Task: estimate the r2SCAN result for the magnesium lanthanum titanium oxide MgLa₂TiO₆ in No. 123.
Answer: calculated band gap 2.27 eV

Task: estimate the PET-OMAD-S+D3(BJ) (machine-learned potential) result for ZnO in F-43m.
Answer: GH 36.25 GPa, Hill-averaged Young's modulus 100.6 GPa, elastic stiffness coefficient c11 173.4 GPa, elastic stiffness coefficient c12 136.9 GPa and elastic stiffness coefficient c44 57.25 GPa
When ZnO (P63mc) is measured, the Young's modulus is 123.5 GPa (ceramic, pore-free). When ZnO (wurtzite, P63mc) is measured, the shear modulus is 46.3 GPa (single crystal, 298 K, Hill average from single-crystal constants, ultrasonic pulse).